First-principles data

CuSrTeF (#129), substitutional antimony impurity at the tellurium site (Sb(Te)), 1 in every 8 substituted
functional: r2SCAN+D3(BJ)-ATM
remark: doubtful
total spin moment m_s of the cell: 0.286 μ_B
maximum local spin moment: 0.041 μ_B